First-principles data

Y3Rh2Cu in P-3m1; DFT (r2SCAN); second-order elastic constant C11 152 GPa; second-order elastic constant C12 74.6 GPa; second-order elastic constant C13 77.4 GPa; second-order elastic constant C33 148 GPa; second-order elastic constant C44 44.4 GPa; second-order elastic constant C14 5.5 GPa
cubic AgAl7 in Fm-3m; DFT (r2SCAN); second-order elastic constant C11 143 GPa; second-order elastic constant C12 69.6 GPa; second-order elastic constant C44 54.6 GPa
tetragonal CaTiAs in P4/nmm; DFT (r2SCAN); second-order elastic constant C11 134 GPa; second-order elastic constant C12 60.0 GPa; second-order elastic constant C13 32.7 GPa; second-order elastic constant C33 107 GPa; second-order elastic constant C44 50.3 GPa; second-order elastic constant C66 75.5 GPa
triclinic MgGa2VO6 in P1; r²SCAN+U; second-order elastic constant C45 -4.5 GPa; second-order elastic constant C46 -3.7 GPa; second-order elastic constant C56 -15.8 GPa
orthorhombic Tl3Cd2I7 in Pbam; r²SCAN+rVV10; second-order elastic constant C11 22.6 GPa; second-order elastic constant C12 10.4 GPa; second-order elastic constant C13 12.3 GPa; second-order elastic constant C22 27.3 GPa; second-order elastic constant C23 17.2 GPa; second-order elastic constant C33 29.6 GPa
tetragonal GaMoO4 in I41md; r²SCAN+U; second-order elastic constant C11 409 GPa; second-order elastic constant C12 81.6 GPa; second-order elastic constant C13 161 GPa; second-order elastic constant C33 362 GPa; second-order elastic constant C44 118 GPa; second-order elastic constant C66 58.7 GPa
monoclinic Nd2Ti4O11 in C2/c; DFT (r2SCAN); second-order elastic constant C11 175 GPa; second-order elastic constant C12 113 GPa; second-order elastic constant C13 112 GPa; second-order elastic constant C22 302 GPa; second-order elastic constant C23 115 GPa; second-order elastic constant C33 256 GPa
hexagonal Co2Ta9Se6 in P-62m; DFT (r2SCAN); second-order elastic constant C11 180 GPa; second-order elastic constant C12 85.0 GPa; second-order elastic constant C13 82.5 GPa; second-order elastic constant C33 197 GPa; second-order elastic constant C44 67.6 GPa